Calculated properties

Task: estimate the optB88-vdW result for ZrSnSe₂Te₂ in P2/m (in the unit cell of TiSnSe₂Te₂).
Answer: density of states within about 0.2 eV of the Fermi level 0.497 states/eV per atom

Q: What does GGA-PBEsol give for VPdAu in Pmmm (uniaxially strained by +2% along [001], zero transverse strain)?
A: The density of states within about 0.2 eV of the Fermi level is 0.784 states/eV per atom, the energy relative to the unstrained cell is 5.837 meV/atom and the uniaxial stress, positive in tension is 6.130 GPa.

Task: estimate the v2-sregTM result for PdNi2Si2 in I4/mmm (at 4 GPa).
Answer: density of states within about 0.2 eV of the Fermi level 0.599 states/eV per atom

Q: What does r²SCAN give for Ge4SiC5 in Cm (+1.5% uniaxial strain along [010], other dimensions held) (remark: doubtful)?
A: The density of states within about 0.2 eV of the Fermi level is 0.078 states/eV per atom.